| Crystal | Space group | System | Theory | Remark | Result |
|---|---|---|---|---|---|
| non-crystalline In-Zn oxide of metal composition In:Zn = 1:3 | - | O atom (of a hydroxyl; neighbours Zn at 2.00 Å (which has 3 O), Zn at 2.02 Å (5 O), In at 2.16 Å (6 O); H at 1.010 Å; 1.01 Å from the defect) at interstitial H (charge -1; as a hydroxyl; nearest metals Zn at 2.3 Å, Zn at 2.4 Å, In at 2.7 Å, Zn at 2.7 Å and Zn at 2.8 Å) | r2SCAN ΔSCF | a learned potential made the glass; it may ionize in a larger cell; metals trap two of the electrons, and in HSE06 such forms are almost never as stable as charge +1; without the cell's charged background, about 0.2 eV higher per unit of positive charge | O 1s binding energy relative to the average for oxygen in the defect-free film 0.50 eV |
| Si–Si bond-breaking reaction of NH4⁺/F⁻ with Si(SiH3)2(OH)-SiH3, a cluster model for silicon, in water | - | with 3 additional explicit waters, etchant as a preformed complex at 1 M, direct adduct-free alternative to the lowest pathway located | ωB97M-V/C-PCM//B3LYP-D4 | this method missed its lab check; rough, as a constrained structure stands in for a saddle | Gibbs free energy barrier at 25 °C (largest rise from the reactants or any preceding minimum) 79.5 kJ/mol |
| gas-phase dissociative ionization e⁻ + Hf(OMe)4(NHMe2) → Hf(OMe)4⁺ + HNMe2 + 2 e⁻ | - | - | B2GP-PLYP-D3(BJ)//ωB97X-D3(BJ) | not checked against measurements | E_th (thermochemical, 0 K) 9.99 eV |
| reaction Ru(Me-amd)2(CO)2* → Ru(Me-amd)(CO)2* + Me-amd* on Ru/Si-terminated CsCl-type RuSi(110) | - | Me-amd: N,N'-dimethylacetamidinate | harmonic transition-state theory on rev-vdW-DF2 | this method missed its lab check on barriers; DFT didn't follow the whole path | 200 °C forward rate constant, log10(k/s⁻¹) 5.0; 300 °C forward rate constant, log10(k/s⁻¹) 5.9; 400 °C forward rate constant, log10(k/s⁻¹) 6.5; common logarithm of the rate constant of the back reaction in s⁻¹ per site, at 300 °C and unit coverages -15.7; log10 of the reactive sticking coefficient at 300 °C -5.4 |
| SiBr3Cl adsorbed on the Si-terminated (112) surface of tetragonal WSi2 | - | - | optB88-vdW//rev-vdW-DF2 | the same calculation in rev-vdW-DF2 missed its lab check | E_ads (negative if bound) -0.64 eV; formation energy relative to HCl(g), SiH4(g), HBr(g) and H2(g) -3.76 eV |
| zincblende gallium phosphide | F-43m, No. 216 | chlorine hopping between interstitial positions, path: the lowest for long-range travel, charge +1 | DFT (r2SCAN) | not checked against measurements | migration barrier 1.13 eV |
| the gas-phase reaction PbCl2 → PbCl + Cl | - | - | PBE0-D3(BJ) | - | interatomic distance from lead to the chlorine atom of the leaving ligand in the reactant 2.454 Å; total Mayer-Wiberg bond order to the leaving ligand 0.92; relaxed force constant of the bond that breaks 175 N/m; sum of Bader atomic charges over the leaving ligand in the reactant -0.58 e; bond snapping energy (electronic, unrelaxed fragments) 385 kJ/mol |
| hexagonal B2Rh3Y | P6/mmm, No. 191 | structure optimized with r2SCAN | LAK + Boltzmann transport with a constant mean free path | the same calculation in r2SCAN missed its lab check; so anisotropic that a polycrystal's value can lie far from the mean | apparent Hall density at T = 295 K based on the magnitude of the average R_H 6.14 ×10²² cm⁻³; Hall mobility at 295 K normalized to a 1 nm mean free path 0.816 cm2/V·s |
| HfO2:Ce (6.25 cat%) in the monoclinic P21/c phase | - | on a (001) polar-phase template at +3% epitaxial strain, in its own energetically favored orientation, one Hf30Ce2O64 quasirandom configuration | DFT-PBEsol | not checked against measurements | shortest cell edge in the pseudocubic setting 5.102 Å; b_pc (a_pc ≤ b_pc ≤ c_pc) 5.197 Å; largest pseudocubic lattice parameter 5.405 Å |
| N at the coincidence interface of Cu(111) with Ta-terminated trigonal Ta2N(0001) | - | one solute atom per 0.72 nm², matched at 13:9 surface cells, rotated by 13.9°, Ta2N strained by -1.2% and -1.2% | DFT (r2SCAN) | this method missed its lab check; an idealized interface, with no sites tried inside the Ta2N; the conductor would break within itself first | solute-induced change in the work of separation per solute atom in the Rice-Wang model, solute on the Cu side after fracture (negative = embrittling) 1.95 eV; change in work of separation per area for cleavage that leaves the solute on copper 0.43 J/m² |
| 4H-silicon carbide | P6_3mc, No. 186 | gold at an interstitial site (Au_{i}), net spin moment: 1 μB for charge +2, 0 μB for charge +1, metastable defect configuration for charge +1 | DFT (r2SCAN) | such energies were too low in their lab check | vertical PL energy, conduction band electron captured by the defect at q = +2 2.11 eV; vertical photoionisation energy for hole release from charge state +2 0.49 eV |
| gaseous GeMe3(OAc) | - | name: (acetato)trimethylgermane | ωB97X-D3(BJ) | - | vibrational zero-point energy 4.423 eV |
| silylated SiO2 (α-cristobalite, (101) face) with 2.4 –OSi(CH₃)₃ and 2.4 residual OH per nm² | - | surface C atom (bonded to 3 H, and to C of the adsorbate; 0.2 Å below the adsorbate-free surface's top heavy atom) beside reacted acetic acid (turned into C3H7O2 (with CH3 from the slab, on Si)), 0.61 nm⁻² coverage | r2SCAN+rVV10 | one of several forms of this termination; other products may be lower | C-H bond distance 1.09 Å; bond length from surface C to adsorbate C 1.52 Å |
| Cl-capped silicon (100)-(2×1) surface, one Cl on each atom of the dimers | - | inhibitor layer of butanethiol (bound by BuSH + Cl* → C4H9S* + HCl), simulation cell cross-section 1.18 nm² | optB88-vdW//r2SCAN+rVV10 | r2SCAN+rVV10 missed its lab check on layers' densities and losses; this layer may not form | reaction energy per molecule for raising the grafting density from 0 to 0.8 nm⁻² 0.00 eV; reaction energy per molecule for raising the grafting density from 0.8 to 1.7 nm⁻² -0.04 eV; reaction energy per molecule for raising the grafting density from 1.7 to 2.5 nm⁻² -0.18 eV; reaction energy per molecule for raising the grafting density from 2.5 to 3.4 nm⁻² -0.07 eV; reaction energy per molecule for raising the grafting density from 3.4 to 4.2 nm⁻² -0.06 eV; reaction energy per molecule for raising the grafting density from 4.2 to 5.1 nm⁻² 0.21 eV |
| perovskite CaTiO3:Ge (1 Ge_Ti per 8 f.u.) | - | fully optimized at 0 GPa, space group P-1, pseudocubic axes chosen so that a ≤ b ≤ c | DFT-PBEsol | the same calculation in r2SCAN+rVV10 missed its lab check | frequency of the soft mode polarized along a 70 cm-1; soft TO mode frequency for E ∥ b 63 cm-1; frequency of the soft mode polarized along c 63 cm-1; soft-mode share of the a-axis lattice permittivity 0.23; soft-mode share of the b-axis lattice permittivity 0.18; ratio of the soft-mode dielectric strength to the ionic permittivity along c 0.71 |
| an isolated pair of neutral K and Rh atoms | - | lowest electronic state found, relative to the separate atoms | scalar-relativistic MP2 | not checked against measurements | interaction energy at a separation of 0.35 Å 4110.5 eV; interaction energy at a separation of 0.4 Å 2855.9 eV; interaction energy at a separation of 0.45 Å 2052.5 eV; interaction energy at a separation of 0.5 Å 1514.8 eV; interaction energy at a separation of 0.6 Å 875.4 eV; interaction energy at a separation of 0.7 Å 522.2 eV |